Computed values

Crystal; Space group; Case; Theory; Distance between Ba and its nearest neighbor As in the +1 charge state [Å]; off-center displacement of Ba (charge state +1) [Å]; Distance between Ba and its nearest neighbor As in the 0 charge state [Å]; off-center displacement of Ba (charge state 0) [Å]; Distance between Ba and its nearest neighbor As in the -1 charge state [Å]; off-center displacement of Ba (charge state -1) [Å]
luzonite Ga3AlAs4; P-43m; Ba on Ga's site, an ordered alloy; r²SCAN; 2.88; 1.03; 2.95; 0.94; 2.99; 0.72